{"compound": "(010)-oriented Ga₅Ru₆Ta surface", "space_group": "Cmmm", "method": "RPBE", "DFT (RPBE) adsorption energy for H* [eV]": -0.35, "DFT (RPBE) adsorption energy for S* [eV]": -1.474, "ΔE_H* − ΔE_S* (RPBE) [eV]": 1.12}
{"compound": "MnNi2", "space_group": "Cmmm", "system": "(311) surface, slab: large", "method": "RPBE", "DFT (RPBE) adsorption energy for H* [eV]": -0.49, "DFT (RPBE) adsorption energy for N* [eV]": -0.52, "ΔE_H* − ΔE_N* (RPBE) [eV]": 0.04}
{"compound": "(110)-oriented Nb surface", "space_group": "Im3̄m", "system": "slab: large", "method": "RPBE", "DFT (RPBE) adsorption energy for H* [eV]": -0.78}
{"compound": "(001)-oriented CuSe surface", "space_group": "Cmcm", "method": "RPBE", "DFT (RPBE) adsorption energy for H* [eV]": 0.00, "DFT (RPBE) adsorption energy for Cl* [eV]": 0.46, "ΔE_H* − ΔE_Cl* (RPBE) [eV]": -0.46}
{"compound": "MnFe6Ga6", "space_group": "R-3m", "system": "(11-20) surface", "method": "RPBE", "DFT (RPBE) adsorption energy for H* [eV]": -0.36, "ΔE_OH* (RPBE) [eV]": -0.07, "difference in adsorption energy (H minus OH) calculated with the RPBE functional [eV]": -0.29}
{"compound": "(011̄8)-oriented Hf₃YN₄ surface", "space_group": "R3̄m", "system": "slab: large", "method": "RPBE", "DFT (RPBE) adsorption energy for H* [eV]": -0.43}
{"compound": "(011)-oriented MnP-type PdGe surface", "method": "RPBE", "DFT (RPBE) adsorption energy for H* [eV]": 0.03, "DFT (RPBE) adsorption energy for S* [eV]": -0.179, "ΔE_H* − ΔE_S* (RPBE) [eV]": 0.21}
{"compound": "BaMg5Ag2", "space_group": "Immm", "system": "(103) surface", "method": "RPBE", "DFT (RPBE) adsorption energy for H* [eV]": -0.203, "ΔE_CO* (RPBE) [eV]": -0.25, "difference in adsorption energy (H minus CO) calculated with the RPBE functional [eV]": 0.05}
{"compound": "(111)-oriented L12 In₃Y surface", "method": "RPBE", "DFT (RPBE) adsorption energy for H* [eV]": 0.16}